First-principles data

indium aluminum arsenide InAl3As4 (space group P-43m, No. 215), Sn_As, ordered phase of the alloy by DD-RSH-CAM (remark: this method missed its lab check) => most positive stable charge 1 e, lowest thermodynamically stable charge state -1 e
gallium aluminum antimonide GaAlSb2 (space group P-4m2, No. 115), Mo_i, ordered phase of the alloy by r2SCAN+rVV10 with HSE06 band edges (remark: a lower state may be missing; a charge may not be stable) => most positive stable charge 2 e